Computed values

| crystal | symmetry | case | theory | remark | result |
|---|---|---|---|---|---|
| YAlN2 | P3m1 | - | r²SCAN | - | hole mass (harmonic mean over directions) 1.810 m_e |
| Pt4VTa3 | I4/mmm | - | r²SCAN | - | energy of formation -0.66 eV per atom |
| Pb3GeO6 | R-3 | - | HSE06 | - | theoretical band gap 1.10 eV |
| Zn4NiCa | P-6m2 | - | LDA | doubtful: it includes the strain energy of another functional's geometry | energy of formation -0.26 eV per atom |
| WP | P-6m2 | - | PBEsol | - | density of states within about 0.4 eV of the Fermi level 0.388 states/eV per atom; shear modulus (Hill average) 151.1 GPa; Young's modulus (Hill average) 379.5 GPa; elastic constant C11 392.0 GPa; elastic constant C12 146.7 GPa; elastic constant C13 188.8 GPa |
| TaGaO4 | Cmmm | [100] axis strained uniaxially by +1% | r²SCAN | - | longest distance from Ta to its first shell of neighbours 1.992 Å; mean transverse strain -0.106 % |
| CrMgBa2O6 | Fm-3m | - | PBEsol | - | bulk modulus 137 GPa |
| InTlSeCl6 | I-4 | - | r²SCAN | without LO-TO splitting | top optical phonon 290 cm⁻¹ |
| PtCoSi4 | P4/mmm | at p = 3 GPa | r²SCAN | - | resistivity from phonons at 300 K (in the basal plane) 12.61 μΩ cm; resistivity from phonons at 300 K (along c) 17.85 μΩ cm; electron-phonon coupling constant λ 0.350; electrons' mean free path at 300 K 12.71 nm |
| Mo3S5Te | P3m1 | - | GFN1-xTB (tight binding) | doubtful: it relaxed to a cell whose proportions differ from the given one's by over 8% | elastic constant C33 110.0 GPa; elastic constant C44 18.34 GPa; Poisson's ratio (Hill average) 0.269 |
| ZnK2O2 | Ibam | - | r²SCAN | without LO-TO splitting | top optical phonon 496 cm⁻¹ |
| ZnPdLa2 | Amm2 | - | PBEsol | without LO-TO splitting | top optical phonon 160 cm⁻¹ |
| MgCaSrPSb | Cmc21 | - | HSE06 | - | theoretical smallest direct gap 1.679 eV |
| SiC | P3m1 | ε_biax = +1.5% in the (11-20) plane | PBEsol | - | lowest optical phonon at the zone centre (negative if imaginary) 161.1 cm⁻¹ |
| HfRb2Cl4Br2 | I4/mmm | - | r²SCAN | without LO-TO splitting | top optical phonon 315 cm⁻¹ |
| AuLiPd2Sc2 | Amm2 | - | r²SCAN | - | energy of formation -0.74 eV per atom |